DFT results

Calculations on NbTaLi$_{2}$O$_{6}$ (C2/m) (under uniaxial strain of -1.2% in the [100] direction) with PBEsol yield a lattice constant a of 4.978 Å, a lattice constant b of 9.643 Å, a lattice constant c of 10.08 Å, a density of 5.386 g/cm³, a mean distance to the nearest neighbour of 1.974 Å and a shortest distance from Nb to its first shell of neighbours of 1.939 Å.